r2SCAN with semicore states gives an O atom (bonded to 1 In, 1 Ga and 1 Zn at 1.94 to 2.14 Å) in amorphous In-Ga-Zn oxide (In:Ga:Zn = 2:3:1) (defect-free, quenched sample 4) (remark: such values missed their lab check; a learned potential made the glass) an oxygen-17 quadrupolar coupling C_Q of 4.54 MHz. r2SCAN with semicore states predicts that an O atom (bonded to 1 In and 3 Zn at 1.96 to 2.12 Å) in amorphous InZnO_x (In/Zn = 1/5) (defect-free quenched configuration #6) (remark: such values missed their lab check; a learned potential made the glass; the sign means little, as η is near 1) has an oxygen-17 quadrupolar coupling C_Q of 1.03 MHz. PBEsol ΔSCF on r2SCAN+rVV10 geometries predicts that an O atom (in a molecule with no bond to the surface; bonded to C; accepting an H bond from O) of intact adsorbed CF3COOH on α-cristobalite SiO₂(101) with OSiMe3 and OH coverages of 2.4 and 2.4 nm⁻² (adsorption density 0.61 nm⁻²) (remark: not checked against measurements; one of several forms of this termination; at best metastable, as a reacted form is lower) has an EB(O 1s) − EB(O 1s, O bonded to C in CF₃COOH gas) of -1.54 eV. a mean-field microkinetic model on RPBE//rev-vdW-DF2 (worse than guessing on published processes) gives thermal ALD of Ni2Al3 on Al-terminated Ni2Al3(10-11) from Ni(dmap)2, then Al(N(CH3)2)3, then H2 (doses: 10 Pa for 2 s then 100 Pa for 10 s then 100 Pa for 10 s, with 5 s purges, dmap: 1-dimethylamino-2-propoxide) (remark: this model missed its lab check; the window may not be saturated; growth from the precursor alone may be false; the precursor already loosens a ligand as it lands; the model has no sink for the precursor's carbon, so any that stays limits growth; no sign that the precursor is stable; saturation is unsure, as dense layers rebuild the surface; near this end, a gap in growth may be false, as a full layer can jam in the model; near this end, the cycles swing, perhaps falsely, and their mean is taken) a high-temperature end of the ALD window for a scan from 50 to 400 °C of 125 °C. RPBE gives a regular C-O bond near the interface of SiO₂ on 4H-SiC(11̄00) (0.4 Å into the amorphous SiO2 from interface 1, total charge 0, reaction: C-O + HF → C-F + H-O) (remark: one path at one site in one model; may include a change elsewhere in the stack; not checked against measurements) a forward energy barrier of 1.76 eV, a barrier height for the reverse reaction of 0.74 eV and a reaction energy of 1.02 eV. DD-PBE0 on HSE06 geometries gives the F–S complex (FO–SO) in m-HfO₂ (charge 0, spin 1/2, on the O site with 3 Hf at a mean 2.08 Å and the O site with 3 Hf at a mean 2.08 Å, about C1 symmetry, nucleus: Hf with 6 O at 2.03 to 2.32 Å and 1 S at 2.40 Å, 4.45 Å from the atom with the most spin) (remark: hardly checked against measurements for such a metal; this charge is never the stable one; the orbital term is left out, and may be large; the isotropic part lacks core polarization) an A_iso(¹⁷⁷Hf) of 10.9 MHz and a dipolar ¹⁷⁷Hf hyperfine coupling constant T (A∥ = a_iso + 2T) of 0.50 MHz. HSE06 ΔSCF on r2SCAN+rVV10 geometries predicts that a C atom (in C4H10Al; bonded to 3 H and C; one of 2 alike) of reacted AlEt3 (split into C4H10Al (on Ge) and C2H5 (on Ge)) on bare Ge(100) slab with p(2×2) dimer buckling (adsorption density 0.78 nm⁻²) (remark: its lab check passed, but had no case like this; other products may be lower) has a C 1s binding energy (referenced to the vacuum level of the adsorbate-free surface, calibrated to one measured line) of 289.34 eV. harmonic transition-state theory on rev-vdW-DF2 gives the reaction Sc(N(CH3)2)3* → Sc(CH3NCH2)(N(CH3)2)2* + H* on Al/Sc-terminated Al3Sc(111) precovered with 6.9 CH3 per nm² (2.03 nm² of surface per periodic cell) (remark: this method missed its lab check on clean surfaces' barriers; may be too fast, as any rise to the separated fragments isn't counted) a log10 of the rate constant of the forward reaction in s⁻¹ at 200 °C of 0.7, a log10 of the rate constant of the forward reaction in s⁻¹ at 300 °C of 2.9, a log10 of the rate constant of the forward reaction in s⁻¹ at 400 °C of 4.4 and a log10(sr) at 300 °C, with sr the reactive sticking coefficient without blocking by the layer of -4.7.